{"formula": "hR24-tungsten triboride(10-14) surface", "xc": "r²SCAN", "workfunction [eV]": 4.92}